Computed values

PBEsol predicts that the band of the O-H stretch of OH bonded to Si (one mode per cell) at the reacting site after the step O-H* + MoOCl4 → O-MoOCl3* + HCl on hydroxylated α-cristobalite SiO2(101) (single silanols, 4.9 OH/nm²) (1.6 nm² cell) (remark: the product may have lower forms) has a mean bond distance of the stretching bonds of 0.973 Å.
rev-vdW-DF2 predicts that the band of the antisymmetric C-H stretch of CH3 bonded to C (6 modes per cell) at the reacting site after the step O-H* + Hf(NEtMe)4 → O-Hf(NEtMe)3* + HNEtMe on (2×1)-reconstructed Ge(100) surface with each dimer capped by one OH and one H and all OH on the same side of the row (1.3 nm² cell) (remark: the product may have lower forms) has a mean bond distance of the stretching bonds of 1.102 Å.
PBEsol gives the band of the Ge-H stretch of GeH bonded to Ge and two Si (one mode per cell) at the reacting site after the step SiH2Cl2(g) → SiHCl2* + H* (at the two atoms of one dimer (bare Ge and bare Ge)) on clean Si(001)-2×1 (2.4 nm² cell) (remark: the product may have lower forms) a mean bond distance of the stretching bonds of 1.547 Å.
PBEsol gives the band of the free N-H stretch of hydrogen-bonded NH2 bonded to Hf and Si (one mode per cell) at the reacting site after the step N-HfCl3* + NH3 → N-HfCl2(NH2)* + HCl (earlier: HfCl4 binds at N-H and loses Cl as HCl) on (0001) face of beta-Si3N4 carrying 6.0 NH2 sites and 6.0 NH sites per nm² (1.5 nm² cell) (remark: the product may have lower forms) a mean bond distance of the stretching bonds of 1.031 Å.
r2SCAN+rVV10 predicts that the band of the N-H stretch of hydrogen-bonded NH2 bonded to Al (one mode per cell) at the reacting site after the step N-H* + HfCl4 → N-HfCl3* + HCl on (NH2 + H)/AlN(10-10) at full coverage (one NH2 atop each surface Al, one H atop each surface N) (0.9 nm² cell) (remark: the product may have lower forms) has a mean bond distance of the stretching bonds of 1.023 Å and a length of the H···N hydrogen bond of 2.13 Å.
rev-vdW-DF2 predicts that the band of the Si-H stretch of SiH bonded to three Ge (one mode per cell) at the reacting site before the step Si-H* + HfCl4 → Si-HfCl3* + HCl on Si0.5Ge0.5(100)-(2×1), with one H on each dimer atom (1.2 nm² cell) (remark: one random arrangement of the alloy) has a mean bond distance of the stretching bonds of 1.505 Å.
r2SCAN+rVV10 predicts that the band of the O-H stretch of OH bonded to two Al (the lower in wavenumber of 2 such; one mode per cell) at the reacting site before the step O-H* + SiMe2(NMe2)2 → O-SiMe2(NMe2)* + HNMe2 on hydroxylated α-Al2O3(0001) (15.3 bridging OH/nm²) (1.4 nm² cell) has a mean bond distance of the stretching bonds of 0.961 Å and a longitudinal Cartesian force constant between the bonded atoms of 49.2 eV/Å².